DFT results

Task: estimate the LDA result for Ga<sub>2</sub>NAs in R3m, #160.
Answer: DOS within ~0.4 eV of E<sub>F</sub> 0.136 states/eV per atom